{"formula": "Ru", "sg": "#194", "case": "free-standing (0001) nanofilm (thickness 1.07 nm), slab of 5 atomic layers, ordered H adlayer (7.9 atoms/nm²) on the top surface, 300 K, transport along [1-100]", "xc": "RPBE on rescaled r²SCAN geometries", "remark": "not checked against measurements", "ballistic-limit G/W [G₀/nm]": 22.1, "ballistic conductance per unit cross-sectional area [×10¹⁵ S/m²]": 1.59, "per-area ballistic conductance ratio (G/A)/(G/A)_bulk": 1.15, "σ/σ_bulk (same constant τ)": 0.843, "ballistic conductance relative to the clean film along the same crystal direction": 0.927}
{"formula": "Ta", "sg": "#229", "case": "free-standing (100) nanofilm (thickness 1.82 nm), number of atomic layers: 11, T: 300 K, transport axis: [011]", "xc": "RPBE on rescaled r²SCAN geometries", "remark": "not checked against measurements", "ballistic conductance per unit width for a Fermi level shift of -0.2 eV [G₀/nm]": 31.5, "ballistic conductance per unit width for a Fermi level shift of -0.1 eV [G₀/nm]": 31.2, "ballistic conductance per unit width for a Fermi level shift of +0.1 eV [G₀/nm]": 23.2, "ballistic conductance per unit width for a Fermi level shift of +0.2 eV [G₀/nm]": 21.3}
{"formula": "Ag", "sg": "Fm-3m", "case": "free-standing 0.47 nm thick (111) film, 2 atomic layers, 300 K, current along [1-21]", "xc": "PBEsol + non-self-consistent spin-orbit coupling on rescaled r²SCAN geometries", "remark": "not checked against measurements", "ballistic conductance per unit width for a Fermi level shift of -0.2 eV [G₀/nm]": 5.43, "ballistic conductance per unit width for a Fermi level shift of -0.1 eV [G₀/nm]": 5.64, "ballistic conductance per unit width for a Fermi level shift of +0.1 eV [G₀/nm]": 5.80, "ballistic conductance per unit width for a Fermi level shift of +0.2 eV [G₀/nm]": 5.68}
{"formula": "Rh", "sg": "Fm-3m", "case": "free-standing 0.44 nm thick (111) film, 2 atomic layers, 300 K, current along [10-1]", "xc": "PBEsol + non-self-consistent spin-orbit coupling on rescaled r²SCAN geometries", "remark": "not checked against measurements; the relaxation wasn't fully converged", "ballistic conductance per unit width for a Fermi level shift of -0.2 eV [G₀/nm]": 11.9, "ballistic conductance per unit width for a Fermi level shift of -0.1 eV [G₀/nm]": 12.0, "ballistic conductance per unit width for a Fermi level shift of +0.1 eV [G₀/nm]": 11.8, "ballistic conductance per unit width for a Fermi level shift of +0.2 eV [G₀/nm]": 11.3}
{"formula": "AlRh", "sg": "#221", "case": "free-standing (110) nanofilm (thickness 0.63 nm), slab of 3 atomic layers, ordered Cl adlayer (8 atoms/nm²) on the top surface, 300 K, transport along [1-10]", "xc": "PBEsol on rescaled r²SCAN geometries", "remark": "not checked against measurements; the adsorbed atoms are so close that they probably repel and overlap", "ballistic-limit G/W [G₀/nm]": 3.15, "ballistic conductance per unit cross-sectional area [×10¹⁵ S/m²]": 0.388, "per-area ballistic conductance ratio (G/A)/(G/A)_bulk": 0.917, "σ/σ_bulk (same constant τ)": 0.437, "ballistic conductance relative to the clean film along the same crystal direction": 0.577}
{"formula": "MoSi2", "sg": "I4/mmm", "case": "free-standing 0.78 nm thick (001) film, 6 atomic layers, both faces Si-terminated and cut 1.29 Å above the next Mo layer, with 9.7 O atoms/nm² adsorbed in an ordered layer on the top face, 300 K, current along [110]", "xc": "PBEsol on rescaled r²SCAN geometries", "remark": "not checked against measurements; partly reconstructed from the ideal cut", "ballistic-limit G/W [G₀/nm]": 2.99, "ballistic conductance per unit cross-sectional area [×10¹⁵ S/m²]": 0.297, "per-area ballistic conductance ratio (G/A)/(G/A)_bulk": 2.44, "σ/σ_bulk (same constant τ)": 1.36}
{"formula": "AlIr", "sg": "#221", "case": "free-standing (110) nanofilm (thickness 4.02 nm), number of atomic layers: 19, T: 300 K, transport axis: [001]", "xc": "PBEsol + non-self-consistent spin-orbit coupling on rescaled r²SCAN geometries", "remark": "not checked against measurements", "ballistic-limit G/W [G₀/nm]": 19.2, "ballistic conductance per unit cross-sectional area [×10¹⁵ S/m²]": 0.370, "per-area ballistic conductance ratio (G/A)/(G/A)_bulk": 1.14, "σ/σ_bulk (same constant τ)": 0.889}
{"formula": "Mo2N", "sg": "#141", "case": "free-standing (101) nanofilm (thickness 0.75 nm), 12-atomic-layer slab, Mo-terminated on both sides, unrelaxed spacing of 0.94 Å to the subsurface Mo/N layer, T = 300 K, transport along [010]", "xc": "RPBE on rescaled r²SCAN geometries", "remark": "not checked against measurements", "ballistic conductance per unit width for a Fermi level shift of -0.2 eV [G₀/nm]": 5.58, "ballistic conductance per unit width for a Fermi level shift of -0.1 eV [G₀/nm]": 5.31, "ballistic conductance per unit width for a Fermi level shift of +0.1 eV [G₀/nm]": 4.05, "ballistic conductance per unit width for a Fermi level shift of +0.2 eV [G₀/nm]": 3.66}